Calculated properties

Sn4TeSeS6 (space group R3m) / PBEsol+D3(BJ) / isotropic aggregate V$_S$ 2.212 km s⁻¹ / Debye temperature (elastic) 255.7 K
monoclinic Y$_3$Sc$_2$InN$_6$ (space group P2/m, monoclinic) / PET-MAD-S 1.6 (machine-learned potential) / isotropic aggregate V$_S$ 4.422 km s⁻¹ / Debye temperature (elastic) 613.9 K
monoclinic Be$_2$TeO (space group Cm, monoclinic) / LDA / isotropic aggregate V$_S$ 2.513 km s⁻¹ / Debye temperature (elastic) 332.4 K
monoclinic Ag$_2$Al$_2$Se$_3$Te (space group C2, monoclinic) / PBEsol / isotropic aggregate V$_S$ 1.857 km s⁻¹ / Debye temperature (elastic) 211.6 K
monoclinic Ag$_3$In$_3$TeSe$_5$ (space group Cm, monoclinic) / PET-OMAD-S (machine-learned potential) / isotropic aggregate V$_S$ 1.835 km s⁻¹ / Debye temperature (elastic) 217.1 K
NiPt2Au9 (space group C2/m) / PET-OMat-S (machine-learned potential) / isotropic aggregate V$_S$ 1.004 km s⁻¹ / Debye temperature (elastic) 132.5 K
trigonal Ba$_3$Fe$_2$PbSe$_9$ (space group P$\bar{3}$m1, trigonal) / PBEsol / isotropic aggregate V$_S$ 0.959 km s⁻¹ / Debye temperature (elastic) 108.4 K
triclinic CaMgTl$_2$BrCl$_5$ (space group P1, triclinic) / PBEsol / isotropic aggregate V$_S$ 1.524 km s⁻¹ / Debye temperature (elastic) 170.7 K
monoclinic HgTlInSnI$_4$ (space group Cm, monoclinic) / MACE-MPA-0 (machine-learned potential) / isotropic aggregate V$_S$ 0.882 km s⁻¹ / Debye temperature (elastic) 83.46 K
Sr2PdPtGe6 (space group Amm2) / SevenNet-l3i5 (machine-learned potential) / isotropic aggregate V$_S$ 1.532 km s⁻¹ / Debye temperature (elastic) 185.8 K
monoclinic Zn$_4$Se$_2$STe (space group Pm, monoclinic) / PBEsol / isotropic aggregate V$_S$ 2.295 km s⁻¹ / Debye temperature (elastic) 269.2 K
rhombohedral CsReCl$_6$ (space group R$\bar{3}$, rhombohedral) / PBEsol / isotropic aggregate V$_S$ 1.086 km s⁻¹ / Debye temperature (elastic) 119.6 K
monoclinic RbAgAu$_2$Se$_2$ (space group C2/m, monoclinic) / PBEsol / isotropic aggregate V$_S$ 1.035 km s⁻¹ / Debye temperature (elastic) 112.3 K
Mg2BeHgZn2Te4S2 (space group P1) / PET-OMAD-S (machine-learned potential) / isotropic aggregate V$_S$ 1.972 km s⁻¹ / Debye temperature (elastic) 221.8 K
orthorhombic Si$_2$Ge$_3$C (space group Imm2, orthorhombic) / PBEsol / isotropic aggregate V$_S$ 3.942 km s⁻¹ / Debye temperature (elastic) 497.5 K
orthorhombic Pt$_2$B (space group Pnnm, orthorhombic) / HSE06 / isotropic aggregate V$_S$ 1.959 km s⁻¹ / Debye temperature (elastic) 280.2 K
monoclinic B$_2$AlInPAs$_3$ (space group Cm, monoclinic) / SevenNet-0 (machine-learned potential) / isotropic aggregate V$_S$ 2.557 km s⁻¹ / Debye temperature (elastic) 319.8 K
monoclinic MgCd$_2$HgTe$_4$ (space group Pm, monoclinic) / PBEsol / isotropic aggregate V$_S$ 1.511 km s⁻¹ / Debye temperature (elastic) 156.1 K
cubic Zn$_3$CdO$_4$ (space group Pm$\bar{3}$m, cubic) / PBEsol / isotropic aggregate V$_S$ 2.863 km s⁻¹ / Debye temperature (elastic) 435.2 K
BaSr2Ca2Mg (space group I-4m2) / MACE-MPA-0 (machine-learned potential) / isotropic aggregate V$_S$ 1.747 km s⁻¹ / Debye temperature (elastic) 161.6 K
monoclinic strontium gallate (SrGa$_2$O$_4$) (space group P2$_1$, monoclinic) / HSE06 / isotropic aggregate V$_S$ 2.876 km s⁻¹ / Debye temperature (elastic) 388.9 K
TaNbAs2P2 (space group P-1) / PBEsol / isotropic aggregate V$_S$ 3.591 km s⁻¹ / Debye temperature (elastic) 462.8 K
orthorhombic ZnThN$_2$ (space group Pmmn, orthorhombic) / PBEsol / isotropic aggregate V$_S$ 2.305 km s⁻¹ / Debye temperature (elastic) 310.5 K
orthorhombic In$_6$AlAsSb$_6$ (space group Imm2, orthorhombic) / PET-MAD-S 1.6 (machine-learned potential) / isotropic aggregate V$_S$ 2.013 km s⁻¹ / Debye temperature (elastic) 208.4 K
monoclinic Ag$_2$Pb$_2$BrCl$_5$ (space group Cm, monoclinic) / PET-MAD-S 1.6 (machine-learned potential) / isotropic aggregate V$_S$ 0.792 km s⁻¹ / Debye temperature (elastic) 83.42 K
monoclinic BaPbMgO$_2$Br$_2$ (space group Cm, monoclinic) / PBEsol / isotropic aggregate V$_S$ 1.763 km s⁻¹ / Debye temperature (elastic) 206.6 K
orthorhombic CsCaBr$_2$Cl (space group Cmmm, orthorhombic) / PBEsol / isotropic aggregate V$_S$ 1.792 km s⁻¹ / Debye temperature (elastic) 183.8 K
InGaTe5 (space group I-4) / PET-OMAD-S (machine-learned potential) / isotropic aggregate V$_S$ 1.715 km s⁻¹ / Debye temperature (elastic) 178.2 K
triclinic Cs$_3$KGaI$_5$ (space group P1, triclinic) / r²SCAN / isotropic aggregate V$_S$ 1.060 km s⁻¹ / Debye temperature (elastic) 94.12 K
tetragonal CrFe$_2$Pd$_2$ (space group I4/mmm, tetragonal) / PBEsol (remark: doubtful) / isotropic aggregate V$_S$ 2.781 km s⁻¹ / Debye temperature (elastic) 399.5 K
monoclinic CrAuSe$_4$ (space group P2/m, monoclinic) / PBEsol / isotropic aggregate V$_S$ 1.998 km s⁻¹ / Debye temperature (elastic) 237.7 K
Ba4AsBrCl4 (space group Cm) / PET-OMat-S (machine-learned potential) / isotropic aggregate V$_S$ 1.687 km s⁻¹ / Debye temperature (elastic) 165.5 K